TiNb$_{3}$O$_{6}$ in R$\bar{3}$, #148 | HSE06 with spin-orbit coupling | ΔE$_{g}$ (smallest vertical gap minus band gap, HSE06 with SOC) 0.18 eV | decrease in the HSE06 bandgap on including SOC 0.01 eV
NaPbTe in P-3m1 | HSE06 with spin-orbit coupling | ΔE$_{g}$ (smallest vertical gap minus band gap, HSE06 with SOC) 0.30 eV | decrease in the HSE06 bandgap on including SOC -0.53 eV | HSE06 gap w/o SOC 0.00 eV
La3BiS3 in R3c | HSE06 with spin-orbit coupling | ΔE$_{g}$ (smallest vertical gap minus band gap, HSE06 with SOC) 0.00 eV | decrease in the HSE06 bandgap on including SOC 0.20 eV
antiperovskite Sr3SbN in Pm-3m | HSE06 with spin-orbit coupling | ΔE$_{g}$ (smallest vertical gap minus band gap, HSE06 with SOC) 0.00 eV | decrease in the HSE06 bandgap on including SOC 0.09 eV